| formula | space group | case | theory | remark | result | experiment |
|---|---|---|---|---|---|---|
| Ni2Pt5CoFe2 | No. 99 | +1% biaxial strain parallel to (100), zero out-of-plane strain | PBE | - | density of states within about 0.2 eV of the Fermi energy 1.097 states/eV per atom; spin polarisation in the vicinity of the Fermi level -53.16 %; largest local magnetic moment (spin contribution) 3.000 Bohr magnetons; energy relative to the unstrained structure 3.895 meV/atom; ⟨σ∥⟩ (tension positive) 4.611 GPa | - |
| L12 Fe3Ge | - | - | PBE | - | density of states within about 0.2 eV of the Fermi energy 0.738 states/eV per atom; Fermi-surface average of vF 2.552 10⁵ m/s; spin polarisation in the vicinity of the Fermi level -54.16 %; VRH shear modulus G 69.34 GPa; Young's modulus (Voigt–Reuss–Hill average) 184.3 GPa; elastic stiffness coefficient c11 227.3 GPa | - |
| Al6MoTi | No. 12 | - | PBEsol | - | density of states within about 0.2 eV of the Fermi energy 0.249 states/eV per atom | - |
| moncheite (PtTe2) | - | - | r²SCAN+rVV10 | - | density of states within about 0.2 eV of the Fermi energy 0.392 states/eV per atom | - |
| MoWGe2Si2 | No. 123 | - | r2SCAN | - | density of states within about 0.2 eV of the Fermi energy 0.101 states/eV per atom | - |
| NbTiBa2O6 | No. 123 | +2% biaxial strain parallel to (001), zero out-of-plane strain | r2SCAN | - | density of states within about 0.2 eV of the Fermi energy 0.233 states/eV per atom | - |
| PbHgSTe | No. 160 | - | WC | - | density of states within about 0.2 eV of the Fermi energy 0.245 states/eV per atom; Fermi-surface average of vF 4.954 10⁵ m/s | - |
| PdFe | No. 221 | at a pressure of 3 GPa | r2SCAN | not the ground state | density of states within about 0.2 eV of the Fermi energy 1.042 states/eV per atom; Fermi-surface average of vF 3.360 10⁵ m/s; spin polarisation in the vicinity of the Fermi level -76.90 %; largest local magnetic moment (spin contribution) 3.281 Bohr magnetons | PdFe (P4/mmm) at ambient pressure: ordered moment = 2.9 μB (for Fe, neutron diffraction) |
| MoTi3N2 | No. 44 | - | PBEsol | - | density of states within about 0.2 eV of the Fermi energy 0.697 states/eV per atom | - |
| HgCaF3 | No. 161 | - | BLYP | - | density of states within about 0.2 eV of the Fermi energy 0.444 states/eV per atom | - |
| Pb5C3Ge2 | R3m | - | rSCAN | - | density of states within about 0.2 eV of the Fermi energy 0.238 states/eV per atom | - |
| V2S3Se | P3m1 | - | PBE+D3(BJ) | - | density of states within about 0.2 eV of the Fermi energy 0.467 states/eV per atom; spin polarisation in the vicinity of the Fermi level -26.74 %; largest local magnetic moment (spin contribution) 0.746 Bohr magnetons | - |
| rocksalt ZnTe | - | - | r2SCAN | - | density of states within about 0.2 eV of the Fermi energy 0.441 states/eV per atom; Fermi-surface average of vF 5.970 10⁵ m/s | - |
| W2CO | No. 187 | at a pressure of 15 GPa | PBEsol | - | density of states within about 0.2 eV of the Fermi energy 0.478 states/eV per atom; Fermi-surface average of vF 5.812 10⁵ m/s | - |
| Al6Cu2Ru | No. 139 | - | vdW-DF-cx | - | density of states within about 0.2 eV of the Fermi energy 0.434 states/eV per atom | - |
| AuO2 | Fm-3m | - | PBE | - | density of states within about 0.2 eV of the Fermi energy 0.815 states/eV per atom; Fermi-surface average of vF 3.293 10⁵ m/s | - |
| AlBiSe3 | No. 167 | - | PBE | doubtful | density of states within about 0.2 eV of the Fermi energy 0.108 states/eV per atom | - |
| In2AlN2Sb | Imm2 | - | PBE+D3 | - | density of states within about 0.2 eV of the Fermi energy 0.241 states/eV per atom | - |
| Ag3ZrB2 | No. 191 | - | r2SCAN | - | density of states within about 0.2 eV of the Fermi energy 0.343 states/eV per atom | - |
| GaAgSeTe | No. 160 | at the lattice parameters of InGaSeTe | LDA | - | density of states within about 0.2 eV of the Fermi energy 0.806 states/eV per atom; Fermi-surface average of vF 3.695 10⁵ m/s | - |
| Cu2MgN2 | No. 164 | - | r2SCAN | - | density of states within about 0.2 eV of the Fermi energy 0.646 states/eV per atom | - |
| Al3Cu | No. 164 | - | PBEsol | - | density of states within about 0.2 eV of the Fermi energy 0.344 states/eV per atom; Fermi-surface average of vF 10.00 10⁵ m/s; VRH shear modulus G 36.94 GPa; Young's modulus (Voigt–Reuss–Hill average) 98.27 GPa; elastic stiffness coefficient c11 139.7 GPa; elastic stiffness coefficient c12 68.87 GPa | - |
| AgCu2AuSn2 | I4mm | - | PBE | - | density of states within about 0.2 eV of the Fermi energy 0.338 states/eV per atom | - |
| RuNbO4 | No. 65 | +1% isotropic strain within the (010) plane | PBE | - | density of states within about 0.2 eV of the Fermi energy 0.685 states/eV per atom | - |
| CuNi2Co | No. 187 | - | PBE | - | density of states within about 0.2 eV of the Fermi energy 1.204 states/eV per atom; Fermi-surface average of vF 2.810 10⁵ m/s; spin polarisation in the vicinity of the Fermi level -70.75 %; largest local magnetic moment (spin contribution) 1.722 Bohr magnetons; intraband plasma frequency ωp (isotropic average) 6.149 eV; bare in-plane plasma frequency ωp,ab 6.250 eV | - |
| Cu2Sc | No. 139 | +1.6% isotropic strain within the (001) plane | PBE | - | density of states within about 0.2 eV of the Fermi energy 0.393 states/eV per atom; Fermi-surface average of vF 5.039 10⁵ m/s; energy relative to the unstrained structure 3.232 meV/atom; ⟨σ∥⟩ (tension positive) 2.254 GPa | - |
| NiAg3 | Pm-3m | - | r²SCAN+rVV10 | doubtful | density of states within about 0.2 eV of the Fermi energy 0.559 states/eV per atom | - |
| In3Pt2 | No. 164 | - | revPBE | - | density of states within about 0.2 eV of the Fermi energy 0.243 states/eV per atom | - |
| Cu2H | No. 12 | - | PBE | - | density of states within about 0.2 eV of the Fermi energy 0.168 states/eV per atom; Fermi-surface average of vF 9.084 10⁵ m/s | - |
| Ge5SiC2 | No. 160 | - | r2SCAN | - | density of states within about 0.2 eV of the Fermi energy 0.092 states/eV per atom | - |
| PbAs | P-6m2 | - | TPSS | - | density of states within about 0.2 eV of the Fermi energy 0.596 states/eV per atom; Fermi-surface average of vF 9.211 10⁵ m/s | - |
| GaSb | No. 225 | - | PBEsol | - | density of states within about 0.2 eV of the Fermi energy 0.558 states/eV per atom; Fermi-surface average of vF 11.77 10⁵ m/s | - |